amorphous-phase AlN, reaction Al-N + H2S → Al-SH + H-N of one molecule with one Al-N bond, at one 1.97 Å bond picked as typical, with the attacked Al bonded to 4 N, and the leaving N to 4 Al at angles of 89°, 107° and 112° to the bond by r²SCAN+rVV10 (remark: a learned potential made the glass; other bonds change too; the molecule falls apart with no barrier) → zero-point correction to the reaction energy (from the free gas and the empty glass) 0.20 eV
(0001) face of beta-Si3N4 bearing 6.0 chlorine atoms and 6.0 NH groups per square nanometer, etch step (*N)2(*NH)SiCl + HF(g) + H2O(g) → (*N)2SiClF + *NH2 + H2O(g) (HF breaking the Si-N back bond (to *NH), with H2O as the proton's relay), 1.50 nm² cell by r²SCAN+rVV10 (remark: the path runs on past a lower adduct) → zero-point correction to the reaction energy (from the separated reactants to the separated products) 0.14 eV
NH2/OH/NH-terminated a-Si2N2O (1.7, 3.4 and 3.4 groups/nm², respectively), etch step (*NH)(*O)SiF2 + HF(g) + HF(g) → (*NH)SiF3 + *OH + HF(g) (HF breaking the Si-O back bond, with a second HF as the proton's relay; once the site has reacted with 1 HF), at the Si that starts bonded to F at 1.58, F at 1.60, O at 1.62 and N at 1.68 Å, whose 1.62 Å bond breaks, 1.18 nm² cell by r²SCAN+rVV10 (remark: its edge-sharing tetrahedra may be unusually reactive; one patch of a glass that a learned potential made; one site of one small amorphous model; the surface is metastable, as it has a lower form) → zero-point correction to the reaction energy (from the separated reactants to the separated products) 0.10 eV